{"compound": "PrNi2", "space_group": "Fd-3m", "method": "r2SCAN", "volume-specific absorption cross-section σ_abs/V of a small sphere in H₂O (400–700 nm) [μm²/μm³]": 11, "volume-specific absorption cross-section σ_abs/V of a small sphere in H₂O (700–1350 nm) [μm²/μm³]": 3.9}
{"compound": "CaIn2Sn2", "space_group": "Cmcm", "method": "r2SCAN", "bare intraband plasma frequency ħω_p [eV]": 5.71, "minimum unscreened plasma energy over polarizations [eV]": 5.38, "lowest-energy plasmon [eV]": 12.22, "negative of the ratio of the real to the imaginary part of the permittivity at 633 nm": 1.3, "solar absorptance α_s (opaque) [%]": 18, "luminous transmittance of a 10 nm thick film [%]": 17}